According to rev-vdW-DF2, the band of the bend of CH bonded to two C and Ru (mixed with the C-C stretch of CH bonded to two C and Ru; the 3rd highest in wavenumber of 5 such; 2 modes per cell) at the reacting site after the step O-H* + Ru(EtCp)(dmpd) → O-Ru(EtCp)* + Hdmpd (dmpd = 2,4-dimethylpentadienyl) on α-cristobalite SiO₂(101) with a single-silanol density of 4.9 nm⁻² (1.6 nm² cell) (remark: such values missed their lab check in r2SCAN+rVV10; the product may have lower forms) has a harmonic wavenumber (intensity-weighted mean) of 1184 cm-1. According to r2SCAN+rVV10, the band of the Si-Si stretch of SiH2 bonded to Cl and Si (mixed with the motion of the slab's own bonds; one mode per cell) at the reacting site after the step SiH2Cl2(g) → SiH2Cl* + Cl* (at the two atoms of one dimer (bare Si and bare Si)) on Si(001)-2×1 with all other surface sites capped by H (2.4 nm² cell) (remark: the product may have lower forms) has a harmonic wavenumber of 465 cm-1 and a harmonic wavenumber with D in place of H of 457 cm-1.